Compound  System  Method  B–Si interatomic distance [Å]  Distance between the central B atom and a coordinating Cl atom [Å]  Angle Cl-B-Cl [°]  Smallest chlorine–boron–silicon angle [°]  Widest Cl–B–Si angle [°]
gaseous B(SiMe3)Cl2  name: dichloro(trimethylsilyl)borane  ωB97X-D3(BJ)  2.021  1.752  117  120  122